DFT results

* TiCuGe [Pnma], r2SCAN structure, axes b < a < c: PBEsol + Boltzmann transport with a constant relaxation time (remark: the same calculation in r2SCAN missed its lab check on Hall coefficients for a constant mean free path) ordinary R_H at 295 K (H ∥ a, low-field limit, negative if electron-like) 0.406 ×10⁻¹⁰ m³/C, ordinary low-field Hall coefficient R_H for B ∥ b at 295 K (negative for electrons) 5.92 ×10⁻¹⁰ m³/C, 295 K low-field ordinary Hall coefficient (B along c, electrons negative, holes positive) 4.42 ×10⁻¹⁰ m³/C, orientationally averaged weak-field ordinary Hall coefficient at 295 K 3.58 ×10⁻¹⁰ m³/C
* ScRe2O6 [P2_1/c], r2SCAN structure, axes b < c < a: PBEsol + Boltzmann transport with a constant relaxation time (remark: the same calculation in r2SCAN missed its lab check on Hall coefficients for a constant mean free path; so anisotropic that a polycrystal's value can lie far from the mean) orientationally averaged weak-field ordinary Hall coefficient at 295 K -6.24 ×10⁻¹⁰ m³/C
* Li3Pb [Fm-3m]: r2SCAN + Boltzmann transport with electron-phonon scattering (remark: this method missed its lab check on Hall coefficients for a constant mean free path) initial slope dρ_H/dB of the ordinary Hall resistivity at 295 K (negative if electron-like) 3.42 ×10⁻¹⁰ m³/C, phonon-limited Hall mobility μ_H at 295 K 22 cm2/V·s
* NaBi [P4/mmm], r2SCAN structure: PBEsol + Boltzmann transport with a constant relaxation time (remark: the same calculation in r2SCAN missed its lab check on Hall coefficients for a constant mean free path; without dispersion, so weakly bound layers or chains may lie too far apart; the lattice has imaginary phonons at 295 K in one or more functionals; a component's sign depends on the scattering that is assumed; so anisotropic that a polycrystal's value can lie far from the mean) ordinary R_H at 295 K (H ∥ a, low-field limit, negative if electron-like) 1.24 ×10⁻¹⁰ m³/C, 295 K low-field ordinary Hall coefficient (B along c, electrons negative, holes positive) -0.182 ×10⁻¹⁰ m³/C, orientationally averaged weak-field ordinary Hall coefficient at 295 K 0.768 ×10⁻¹⁰ m³/C